* CdHg2Te3 (space group Cmc21): r²SCAN average bond length from Hg to its 4 closest atoms 2.847 Å